Calculated properties

According to r²SCAN, S substituting for Si at the coincidence interface of Si-terminated NiSi2(111) with Ti-terminated TiN(111) (one solute per 0.88 nm² of interface, lattice-matched at 7:12 surface cells with a 10.9° twist, mismatch strain of -2.8% and -2.8% taken up by TiN) (remark: not checked against measurements; an idealized interface, with no sites tried inside the TiN; the conductor would break within itself first) has an E_seg,FS (substitutional site in bulk NiSi2, solute on the NiSi2 fracture surface, negative if favourable) of -1.60 eV.